According to rVV10, SeTe<sub>2</sub> (space group P1, No. 1) ((001) biaxial strain, ε = -0.5%) has a softest optical mode frequency at q = 0 (negative if unstable) of 46.50 1/cm.